First-principles data

1. Zr4Rh4Bi3Sb in P-43m: optB88-vdW harmonic average of the effective mass of holes over crystal directions 0.375 m₀, E_mix (ref. ZrRhSb and ZrRhBi, both F4̄3m) 1.628 meV per atom
2. ZnSiO₃ in Amm2: MN12-L (remark: doubtful) harmonic average of the effective mass of holes over crystal directions 2.085 m₀
3. RbKPdBr₂Cl₂ in P2/m: DFT-PBEsol (remark: doubtful) harmonic average of the effective mass of holes over crystal directions 2.888 m₀
4. K₂Na₂SiCN₄ in Cm: DFT-PBEsol (remark: doubtful) harmonic average of the effective mass of holes over crystal directions 3.382 m₀
5. Sr3Se2Te in P-3m1: N12 harmonic average of the effective mass of holes over crystal directions 0.438 m₀, Hill-averaged shear modulus GH 25.39 GPa, Hill Young's modulus EH 62.68 GPa, C11 70.87 GPa, C12 20.47 GPa
6. InGaSb₂O₈ in P1̄: DFT-PBEsol harmonic average of the effective mass of holes over crystal directions 1.463 m₀, Hill-averaged shear modulus GH 87.72 GPa, Hill Young's modulus EH 226.6 GPa, ω_max(Γ) of the simulation cell 752.7 cm⁻¹, E_mix (ref. GaSbO₄ and InSbO₄, both P21/c) 13.72 meV per atom, Hill-averaged Poisson ratio 0.292
7. CaMgK₂I₆ in Pm: MVS (remark: doubtful) harmonic average of the effective mass of holes over crystal directions 1.329 m₀
8. ZrAuAl in F4̄3m: DFT-PBEsol (remark: doubtful: two programs disagree under PBEsol) harmonic average of the effective mass of holes over crystal directions 0.244 m₀